low-cristobalite SiO2(101) with 4.9 single silanol groups per square nanometre, reaction O-HfCl3* + OH → O-HfCl2(OH)* + Cl (ligand's substitution by a radical; following O-H* + HfCl4 → O-HfCl3* + HCl; the grafted Hf is bonded to one O and one OH of the surface), 1.63 nm² supercell | r2SCAN+rVV10 | bond distance of the new Hf-O bond in the product state: 1.98 Å
Co native oxide surface model: wurtzite CoO(0001), 5.7 OH/nm², all bridging, reaction O-H* + Hf(NEtMe)4 → O-Hf(NEtMe)3* + HNEtMe (Hf(NEtMe)4 = tetrakis(ethylmethylamido)hafnium), surface cell area 1.40 nm² | r2SCAN+rVV10 | product-state length of the newly formed Hf–O bond: 1.93 Å
amorphous MoO3 with 4.1 OH per nm² (a model of molybdenum's native oxide), reaction HfI4 → HfI3* + I*, 1.46 nm² cell | r2SCAN+rVV10 (remark: one patch of a glass that a learned potential made; the path is probably at a poor site) | product-state length of the newly formed Hf–O bond: 1.97 Å | product-state length of the newly formed I–Mo bond: 2.71 Å
amorphous HfO2 with 6.7 OH/nm², reaction OH* + BuPO3H2 → O2P(OH)Bu* + H2O (BuPO3H2 = butylphosphonic acid), surface cell area 1.19 nm² | r2SCAN+rVV10 (remark: one patch of a glass that a learned potential made) | product-state length of the newly formed Hf–O bond: 2.18 Å
amorphous WO3 with 4.1 OH per nm² (a model of tungsten's native oxide), reaction HfCp(NMe2)3 → Hf(C5H5)(NMe2)2* + NMe2* (HfCp(NMe2)3 = (cyclopentadienyl)tris(dimethylamido)hafnium), 1.46 nm² cell | r2SCAN+rVV10 (remark: one patch of a glass that a learned potential made) | product-state length of the newly formed Hf–O bond: 2.03 Å | product-state length of the newly formed N–W bond: 1.97 Å
TiN(111) covered by a complete O layer continuing the N sublattice, with H on one third of the O atoms, reaction O-H* + HfCp2Me2 → O-Hf(C5H5)Me2* + CpH (HfCp2Me2 = bis(cyclopentadienyl)dimethylhafnium), surface cell area 0.93 nm² | r2SCAN+rVV10 | product-state length of the newly formed Hf–O bond: 2.22 Å
a-Si2N2O with NH2, OH and NH surface densities of 1.7, 3.4 and 3.4 nm⁻², reaction O-H* + Hf(NMe2)4 → O-Hf(NMe2)3* + HNMe2 (with further changes of bonds; Hf(NMe2)4 = tetrakis(dimethylamido)hafnium), surface cell area 1.18 nm² | r2SCAN+rVV10 (remark: its edge-sharing tetrahedra may be unusually reactive; one patch of a glass that a learned potential made; other bonds change too; the slab has a lower form) | product-state length of the newly formed Hf–O bond: 2.01 Å
Cu2O(100) with 5.6 bridging OH/nm² (model of native copper oxide), reaction O-H* + Hf(OtBu)4 → O-Hf(OtBu)3* + tBuOH (Hf(OtBu)4 = tetrakis(tert-butoxo)hafnium), surface cell area 1.43 nm² | r2SCAN+rVV10 | product-state length of the newly formed Hf–O bond: 1.95 Å
amorphous InGaZnO4 with 6.9 OH/nm², reaction O-Hf(NMe2)3* + H2O → O-Hf(NMe2)2(OH)* + HNMe2 (co-reactant's ligand exchange; following O-H* + Hf(NMe2)4 → O-Hf(NMe2)3* + HNMe2; the grafted Hf is bonded to one O and one OH of the surface), 1.16 nm² supercell | r2SCAN+rVV10 (remark: one patch of a glass that a learned potential made; other bonds change too) | bond distance of the new Hf-O bond in the product state: 2.04 Å | bond distance of the new H-O bond in the product state: 0.96 Å
hydroxylated α-Al2O3(0001), with 5.1 terminal OH and 5.1 bridging OH per nm², reaction O-H* + HfCl4 → O-HfCl3* + HCl (first ligand exchange), cell area 1.37 nm² | r2SCAN+rVV10 | final-state Hf–O bond length (new bond): 2.13 Å
amorphous Ta2O5 with 4.7 OH/nm², reaction O-H* + Hf(MeCp)2Me(OMe) → O-Hf(MeCp)2Me* + MeOH (Hf(MeCp)2Me(OMe) = methoxo(methyl)bis(methylcyclopentadienyl)hafnium), surface cell area 1.27 nm² | r2SCAN+rVV10 (remark: one patch of a glass that a learned potential made; the slab has a lower form) | product-state length of the newly formed Hf–O bond: 2.04 Å
amorphous TiO2 with 4.1 OH/nm², reaction O-H* + HfCp2Cl2 → O-Hf(C5H5)2Cl* + HCl (HfCp2Cl2 = dichlorobis(cyclopentadienyl)hafnium), surface cell area 1.46 nm² | r2SCAN+rVV10 (remark: one patch of a glass that a learned potential made) | product-state length of the newly formed Hf–O bond: 1.97 Å
hydroxylated monoclinic ZrO2(-111) surface with a bridging OH density of 4.5 nm⁻², reaction O-H* + Hf(NEtMe)4 → O-Hf(NEtMe)3* + HNEtMe (first ligand exchange), 1.33 nm² supercell | r2SCAN+rVV10 | bond distance of the new Hf-O bond in the product state: 2.27 Å
β-Si3N4(0001) surface with 6.0 OH/nm² and 6.0 NH/nm², reaction O-H* + HfCl4 → O-HfCl3* + HCl (first ligand exchange), 1.50 nm² supercell | r2SCAN+rVV10 | bond distance of the new Hf-O bond in the product state: 2.02 Å
native-oxide model for ruthenium consisting of a disordered RuO2 layer on Ru(0001) with 3.8 OH per square nanometre, reaction O-H* + Hf(NMe2)4 → O-Hf(NMe2)3* + HNMe2 (Hf(NMe2)4 = tetrakis(dimethylamido)hafnium), surface cell area 1.57 nm² | r2SCAN+rVV10 (remark: one patch of a glass that a learned potential made) | product-state length of the newly formed Hf–O bond: 2.11 Å
hydroxylated MgO(111), with 13.1 bridging OH per nm², reaction O-H* + Hf(NMe2)4 → O-Hf(NMe2)3* + HNMe2 (first ligand exchange), 0.91 nm² cell | r2SCAN+rVV10 | bond distance of the new Hf-O bond in the product state: 1.99 Å